Simulation summary

β-gallia, Ca-Ga pair (Ca_Ga–Ga_i), charge +1, spin 1/2, on the Ga site with 6 O at a mean 2.00 Å, about C1 symmetry, nucleus: Ga with 4 O at 1.82 to 2.12 Å and 1 Ga at 2.47 Å, part of the defect and with the most spin by HSE06 (remark: this charge is never the stable one; the isotropic part lacks core polarization) => ⁶⁹Ga principal hyperfine coupling constant (smallest in magnitude) 2061 MHz, ⁶⁹Ga principal hyperfine coupling constant (second largest in magnitude) 2064 MHz, largest-magnitude principal value of the ⁶⁹Ga hyperfine tensor 2283 MHz
wurtzite GaN (P63mc), As on N's site next to Mg on Ga's site, charge 0, spin 1/2, about C3v symmetry, nucleus: Ga with 4 N at 1.94 to 1.95 Å, 4.64 Å from the atom with the most spin, mean of 6 alike by HSE06 (remark: the isotropic part lacks core polarization) => ⁶⁹Ga principal hyperfine coupling constant (smallest in magnitude) -2.82 MHz, ⁶⁹Ga principal hyperfine coupling constant (second largest in magnitude) -5.09 MHz, largest-magnitude principal value of the ⁶⁹Ga hyperfine tensor -5.42 MHz
cubic gallium(III) arsenide, Zn-vacancy pair (Zn_Ga–v_As), charge -1, spin 1/2, about Cs symmetry, nucleus: Ga with 3 As at 2.49 Å, with the most spin by HSE06 (remark: this charge is never the stable one; the isotropic part lacks core polarization) => ⁶⁹Ga principal hyperfine coupling constant (smallest in magnitude) 2137 MHz, ⁶⁹Ga principal hyperfine coupling constant (second largest in magnitude) 2137 MHz, largest-magnitude principal value of the ⁶⁹Ga hyperfine tensor 2342 MHz